Computed values

According to DD-r2SCANH with spin-orbit coupling, KGe$_2$N$_3$ (Cmc2$_1$) has a computed bandgap energy of 3.90 eV.